DFT results

freestanding Hf₀.₅Zr₀.₅O₂ membrane with (010) faces and 2 cation layers, derived from the polar oIII polymorph (Pca2_1), polar axis c, Hf and Zr in alternate planes, bare by r2SCAN+rVV10 (remark: the same calculation in HSE06 missed its lab check; it may have no barrier to the lower form; only metastable; the k-mesh can miss a band edge) => ionisation energy (from the bulk band edge, mean of both faces) 7.25 eV
wurtzite GaN (space group P63mc), Cd on Ga's site next to interstitial F, charge -1, spin 1/2, about C1 symmetry, nucleus: Ga with 4 N at 1.94 to 1.96 Å, 1.96 Å from the atom with the most spin by DD-PBE0 on HSE06 geometries => quadrupole coupling eQVzz/h of ⁶⁹Ga 16.1 MHz, net spin on the atom (in its Voronoi cell) -0.006 electrons
SiHCl₂ adsorbed on the CH₂CHCH₂-precovered (1.7 nm⁻²), Ni/Si-terminated NiSi(111) surface, 1.16 nm² cell by RPBE//rev-vdW-DF2 (remark: the same calculation in rev-vdW-DF2 missed its lab check on clean surfaces) => formation energy (against HCl(g), SiH4(g) and H2(g)) -1.85 eV, change in adsorption energy from the clean surface (positive if weaker) 0.05 eV
Ta(110) with 0.8×10¹⁴ cm⁻² F adsorbed on the terrace, etch step *TaOF + *F → TaOF2(g) (the Ta is an adatom, and takes F from the terrace), 1.23 nm² cell by rev-vdW-DF2//r2SCAN+rVV10 (remark: not checked against measurements; its electronic state is in doubt) => reaction energy (to the adsorbed product in its lowest form found) 0.20 eV
Si(100)-2×1 surface saturated with H–Si–Si–OH dimers, all oriented the same way within a row, surface O atom (bonded to Si, and to Al of the adsorbate; 0.1 Å below the adsorbate-free surface's top heavy atom) beside reacted Al(NMe2)3 (turned into C6H19AlN3 (with H from the slab, on O)), coverage 0.85 per nm² by r2SCAN ΔSCF on r2SCAN+rVV10 geometries (remark: its lab check passed, but had no case like this; the surface is metastable, as it has a lower form; other products may be lower) => core-level O 1s binding energy (from the vacuum level of the adsorbate-free surface, calibrated to one measured line) 534.96 eV
ZnO in the NaCl (B1) structure with 4.17% gallium on the metal sites and compensating metal vacancies on 2.08% of them, stress-free, one quasi-random Zn45Ga2O48 cell by r2SCAN meta-GGA (remark: the same calculation in r2SCAN+rVV10 missed its lab check) => energy relative to the wurtzite phase 178.6 meV per formula unit
In-Ga-Zn oxide (amorphous, 2:3:1 metal atomic ratio), H atom (of a hydroxyl; nearest O at 0.990 and 1.73 Å; its O has Ga at 1.89 Å (which has 4 O), In at 2.14 Å (4 O)) at an O vacancy holding two H (charge +2; as one H on metal and a hydroxyl; the missing O was bonded to 1 In and 2 Ga; nearest metals Ga at 1.8 Å, In at 2.2 Å, Ga at 2.5 Å, Ga at 3.4 Å and Ga at 3.8 Å) by r2SCAN meta-GGA (remark: such values missed their lab check, which had only other elements; a learned potential made the glass) => quadrupole coupling C_Q of ²H 0.216 MHz, field-gradient asymmetry η 0.08
Mn at the coincidence interface of Cu(111) with two sheets of 2H-MoS2, one solute atom per 1.04 nm², matched at 19:12 surface cells, rotated by 6.6°, MoS2 strained by -0.2% and -0.2% by RPBE+D4 (remark: the same calculation in r2SCAN missed its lab check; an idealized interface, with no sites tried inside the MoS2; includes a transfer of charge that parted faces wouldn't have) => Rice-Wang change in the work of separation per solute atom (negative if embrittling) (solute on the MoS2 fracture surface) 2.05 eV
amorphous oxide of Ga and Zn in the atomic ratio 1:5, O atom (bonded to 1 Ga and 2 Zn; 3.59 Å from the defect) at interstitial H (charge -1; as H on metal; nearest metals Zn at 1.7 Å, Zn at 1.8 Å, Zn at 2.8 Å, Zn at 3.3 Å and Zn at 3.4 Å) by HSE06 on r2SCAN geometries (remark: such values missed their lab check; a learned potential made the glass; usually not the lowest form at this charge) => quadrupole coupling C_Q of ¹⁷O 4.58 MHz
CCHCH₂CHCCHCH₂CO on Pt(111) by rev-vdW-DF2 => net Bader charge on the adsorbate -0.20 e, work function change on adsorption (one adsorbate per 1.29 nm²) -1.03 eV, highest harmonic wavenumber of the adsorbate 3030 cm-1
alpha-quartz O₂Si, Ga_Si–Zr_Si center, charge 0, spin 1/2, about C1 symmetry, nucleus: Zr with 4 O at 1.90 to 2.05 Å, part of the defect, 2.05 Å from the atom with the most spin by r2SCAN on HSE06 geometries (remark: HSE06, which gave the structure, may spread the hole too far; the isotropic part is numerically unsure by about 3 MHz; the isotropic part lacks core polarization; in a test radical the isotropic part was over 25% off the all-electron value) => isotropic ⁹¹Zr hyperfine coupling a 13.2 MHz
B-O₅Ta₂, Fe_Ta by DD-RSH-CAM (remark: a further charge may be stable; this method missed its lab check) => highest stable charge 1 e, lowest stable charge -3 e